First-principles data

Within r²SCAN+rVV10//rev-vdW-DF2, the SiH₄* → SiH₃* + H* step on Ni/Si-terminated NiSi(111) carrying 1.9 preadsorbed N,N'-dimethylacetamidinate (Me-amd) ligands per nm² (1.54 nm² cell, Me-amd: N,N'-dimethylacetamidinate) (remark: the same calculation in rev-vdW-DF2 missed its lab check on clean surfaces' barriers; the layer rearranges into a higher form than its reference, and a lower one may exist; the search may have missed a lower arrangement of the layer) is found to have a reverse activation energy relative to the separately adsorbed products of 1.24 eV.

Within DFT (r2SCAN), a silver dopant on a cerium site in ceria (CeO₂) (remark: this charge state isn't settled) is found to have a Q_Bader(Ag), q = +5 of 1.26 e.

Within hybrid DFT (HSE06), the Hᵢ–Y_Hf complex in monoclinic HfO₂ in P2₁/c (total magnetization (μB): 1 for q = -1, 0 for q = -2, metastable minimum for q = -1) (remark: one charge is never the lowest (negative U); the pair isn't bound at some charges; such energies were too low in their lab check) is found to have an Eem^vert (e⁻ capture, initial q = -1) of 0.84 eV and an optical ionization energy (vertical) for electron detrapping from charge -2 of 4.57 eV.

a shorted capacitor of wurtzite Ga0.67Sc0.33N (0001) between N-ended HfN(111) electrodes (8 cation planes thick, ordered alloy with zigzag chains of the rarer cation, rock-salt HfN strained to fit the film, abrupt single-domain model) was studied in r²SCAN+rVV10 (remark: the same calculation in HSE06 missed its lab check; an electrode reconstructed), where its EC − EF at the interface that the polarisation points away from equals 2.81 eV, its electron barrier height for polarization directed toward the interface equals 1.23 eV, its Schottky barrier for holes ΦBp (P away from the contact) equals 0.60 eV and its hole barrier Φh at the interface with positive bound polarization charge equals 2.18 eV.

Within optB88-vdW//rev-vdW-DF2, SiH₃ adsorbed on the Si-terminated (112) surface of tetragonal WSi₂ precovered with Si at 14.5 nm⁻² (supercell area of 1.24 nm²) (remark: the same calculation in rev-vdW-DF2 missed its lab check on clean surfaces; the surface itself rearranges; the search may have missed a lower arrangement of the layer) is found to have a formation energy referenced to gas-phase SiH₄ and H₂ of -1.34 eV.

Within r²SCAN+rVV10, AlN in the flat-layer P6_3/mmc-type hexagonal structure (planarity imposed), with Sr on 12.5% and Ti on 12.5% of cation sites (zero stress, one Al₃₆Sr₆Ti₆N₄₈ special quasirandom structure (SQS)) (remark: not checked against measurements) is found to have a lattice parameter a of 3.480 Å and a c-axis length of 4.229 Å.

Within DFT (r2SCAN), an O atom (bonded to 1 Ga and 3 Zn; 3.57 Å from the defect) at interstitial H (charge +1; as a hydroxyl; nearest metals Zn at 2.6 Å, Zn at 2.6 Å, Zn at 2.7 Å, Zn at 3.1 Å and Ga at 3.4 Å) in a-GaZnO (Ga:Zn = 1:5) (remark: not checked against measurements; a learned potential made the glass; includes a lasting rearrangement of the glass; without the cell's charged background, about 0.2 eV higher per unit of positive charge; with the core hole its sign may differ) is found to have an O 1s binding energy shift in the initial-state approximation, relative to the O mean in the pristine film of 0.69 eV and a defect-induced initial-state shift in the O 1s binding energy of the same atom of 0.30 eV.

BCl₃ adsorbed on low-quartz SiO₂(101̄0) with 7.6 vicinal silanols per nm² (molecular adsorbate, areal density 0.76 nm⁻²) was studied in RPBE-D3//r²SCAN+rVV10 (remark: the same calculation in r2SCAN+rVV10 missed its lab check), where its adsorption energy, defined as E(adsorbate/surface) − E(surface) − E(free adsorbate) equals -0.37 eV.

Within RPBE//rev-vdW-DF2, the reaction H₂* → 2 H* on Co/Si-terminated CoSi(100) precovered with 17.9 H per nm² (supercell area of 1.17 nm²) (remark: getting through the layer probably has a higher barrier; it binds differently on the clean surface) is found to have an ETS(covered) − ETS(clean), both relative to the gas phase of 0.32 eV.

Within ωB97M-V/SMD//B3LYP-D4, the transition state in the aqueous cleavage of the Al-N bond of AlF2(H2O)-NHAl(OH)2(H2O) (a cluster model of AlN) by acid hydrolysis with H3O⁺ (3 further explicit waters, etchant at 1 mol/L, hydrolysis; at this point: Al-N breaks) is found to have a Wiberg bond index of the Al–N bond to the leaving group of 0.07, an intrinsic atomic orbital partial charge on the central aluminum atom of 1.59 e and a q_IAO(leaving N) of -1.09 e.

An O atom (bonded to 4 In at 2.08 to 2.52 Å) in a-InGaO (In:Ga = 3:1) (undefected host, quenched structure no. 7) was studied in LAK on r²SCAN geometries (remark: such values missed their lab check; a learned potential made the glass), where its ¹⁷O quadrupole coupling C_Q (eQV_zz/h) equals 3.19 MHz.

adsorbed MoCl₅ on the Si-terminated (110) surface of Mo₃Si at a preadsorbed Si coverage of 8.9 atoms nm⁻² (supercell area of 1.35 nm²) was studied in optB88-vdW//rev-vdW-DF2 (remark: the same calculation in rev-vdW-DF2 missed its lab check on clean surfaces; it may split as it lands), where its energy of adsorption (negative = exothermic) equals -2.87 eV and its ΔΔE_ads vs. clean surface (positive = weaker binding) equals 0.77 eV.

Within rev-vdW-DF2, a SnSSe monolayer on a GaSe monolayer in AbbA CbA stacking, with SnSSe ordered Se-Sn-S from the bottom (bottom-up stacking notation, uppercase anions, strained into a commensurate 1×1 cell) (remark: not checked against measurements; sensitive to the choice of valence shells) is found to have an energy difference from the AbbA BaC stacking order of -4.16 meV per unit cell and a vdW gap d_vdW (atomic plane to atomic plane) of 3.114 Å.

the aqueous cleavage of the Si-Ge bond of Si(GeH3)(OH)2-GeH3 (a cluster model of SiGe) by HF with HCl (3 further explicit waters, etchant at 1 mol/L, its parts already together, associative path) was studied in LC-ωPBE-D3(BJ)/SMD//B3LYP-D4 (remark: this method missed its lab check; in ωB97M-V/SMD it lies below a neighboring minimum, so is no barrier from that side), where its Gibbs free energy of TS2 (2 H transfers) relative to the separated reactants at 25 °C equals 60.4 kJ/mol and its Gibbs energy ΔG of the 2-fold H-transfer transition state TS4 referenced to the separate reactants at 25 °C equals 74.3 kJ/mol.

Within RPBE//r²SCAN+rVV10, the removal of one surface atom as IrO3(g) on initially bare Ir(100), after adsorbing 3.4 O per nm² (1.18 nm² cell) (remark: not checked against measurements; an upper bound) is found to have a lowest removal energy found among the sites, with any ligands supplied by the surface of 4.56 eV.

gaseous 1,3-C4F6 (name: hexafluoro-1,3-butadiene) was studied in G0W0@ωB97X-D3(BJ)//ωB97X-D3(BJ), where its EB of occupied level 1 (numbered from the HOMO, degenerate levels grouped) equals 10.2 eV, its EB of occupied level 2 (numbered from the HOMO, degenerate levels grouped) equals 11.4 eV, its EB of occupied level 3 (numbered from the HOMO, degenerate levels grouped) equals 14.7 eV, its EB of occupied level 4 (numbered from the HOMO, degenerate levels grouped) equals 16.0 eV, its EB of occupied level 5 (numbered from the HOMO, degenerate levels grouped) equals 16.5 eV and its EB of occupied level 6 (numbered from the HOMO, degenerate levels grouped) equals 16.9 eV.